Fe, (0001)-oriented film, thickness ~10 Å, Co replacing the outermost Fe atoms
functional: optB88-vdW
remark: doubtful
D(E) averaged from about 0.2 eV below to about 0.2 eV above E_F: 1.144 states/eV per atom
degree of spin polarisation around E_F: 1.43 %
maximum local spin moment: 1.446 Bohr magnetons

YIn3, (111) film, about 10 Å thick, with Al for the outermost In
functional: r2SCAN+rVV10
remark: doubtful
D(E) averaged from about 0.2 eV below to about 0.2 eV above E_F: 0.565 states/eV per atom

hexagonal close-packed La, (10-10) surface, 6.3 Å thick film
functional: r2SCAN
D(E) averaged from about 0.2 eV below to about 0.2 eV above E_F: 1.884 states/eV per atom

fluorite-type PtAl2 (Fm-3m), (110) surface, 12.5 Å film
functional: PBEsol
D(E) averaged from about 0.2 eV below to about 0.2 eV above E_F: 0.424 states/eV per atom

TaNbN2 (P-6m2)
functional: PBEsol
D(E) averaged from about 0.2 eV below to about 0.2 eV above E_F: 0.189 states/eV per atom
average electron speed at the Fermi level: 4.621 10⁵ m/s
isotropic shear modulus μ (Hill approximation): 221.9 GPa
E_VRH: 550.8 GPa
c11: 652.7 GPa
c12: 230.1 GPa

PtPdSi2 (Pmn21)
functional: r2SCAN+rVV10
D(E) averaged from about 0.2 eV below to about 0.2 eV above E_F: 0.252 states/eV per atom

NiCoFe (P3m1, #156), (11-20) surface, 6.2 Å thick film
functional: PBEsol
D(E) averaged from about 0.2 eV below to about 0.2 eV above E_F: 1.195 states/eV per atom
degree of spin polarisation around E_F: -71.91 %
maximum local spin moment: 2.888 Bohr magnetons

B2 MnNi, (110) surface, 4.1 Å thick film
functional: PBE
D(E) averaged from about 0.2 eV below to about 0.2 eV above E_F: 0.620 states/eV per atom
degree of spin polarisation around E_F: -28.01 %
maximum local spin moment: 3.592 Bohr magnetons

NbTiO4 (I-4m2, #119)
functional: PBEsol
D(E) averaged from about 0.2 eV below to about 0.2 eV above E_F: 0.585 states/eV per atom
degree of spin polarisation around E_F: 55.22 %
maximum local spin moment: 0.391 Bohr magnetons

WTiN2 (P-3m1)
functional: PBEsol
D(E) averaged from about 0.2 eV below to about 0.2 eV above E_F: 0.214 states/eV per atom

HfTiCN (R3m, #160), (11-20) surface, 7.9 Å thick film
functional: PBEsol
D(E) averaged from about 0.2 eV below to about 0.2 eV above E_F: 0.283 states/eV per atom

ordered HfTa0.5Nb0.5C2 (C2/m, #12), (010) surface, 6.4 Å thick film
functional: r2SCAN
D(E) averaged from about 0.2 eV below to about 0.2 eV above E_F: 0.363 states/eV per atom

ε-TaN (P-62m, #189), (10-10) surface, 10.5 Å thick film
functional: PBEsol
D(E) averaged from about 0.2 eV below to about 0.2 eV above E_F: 0.452 states/eV per atom

AuTlP2 (R3m, #160), (11-20) surface, 6.1 Å thick film
functional: r2SCAN
D(E) averaged from about 0.2 eV below to about 0.2 eV above E_F: 0.332 states/eV per atom

body-centered cubic Ta, (001) surface, 11.5 Å thick film
functional: PBEsol
D(E) averaged from about 0.2 eV below to about 0.2 eV above E_F: 1.086 states/eV per atom

TiSi (Cmmm, #65), (100) surface, 5.4 Å thick film
functional: PBE
D(E) averaged from about 0.2 eV below to about 0.2 eV above E_F: 0.962 states/eV per atom